isolated Si⁰–La⁰ atom pair, energetically most favorable electronic state identified by scalar-relativistic r2SCAN -> energy of the next electron configuration found above the lowest (0.7 Å apart) 0.36 eV, energy of the next electron configuration found above the lowest (0.8 Å apart) 0.43 eV, energy of the next electron configuration found above the lowest (0.9 Å apart) 0.55 eV, energy of the next electron configuration found above the lowest (1 Å apart) 0.38 eV, energy of the next electron configuration found above the lowest (1.3 Å apart) 0.54 eV, energy of the next electron configuration found above the lowest (1.4 Å apart) 0.07 eV